Computed values

1. CsNaTlBi (R3m): DFT-HSE06 volume per atom 41.9 A^3/atom
2. tetragonal Rh4Cr3Mo (I4/mmm, #139), (100) facet, 5.6-Å-thick slab: DFT (LDA) (remark: not the ground state; doubtful) work function 4.65 eV
3. hexagonal V2NAs (P6_3/mmc, #194), (11-20) facet, 7.6-Å-thick slab: DFT (LDA) (remark: doubtful: it includes the strain energy of another functional's geometry) surface energy per unit area 2.09 J m-2
4. niobium gallium carbide MAX phase, arsenic-for-gallium substitution (AsGa), 1-in-8 replacement: DFT-r2SCAN density of electronic states g(E) within roughly 0.4 eV on either side of the Fermi level 0.418 states/eV per atom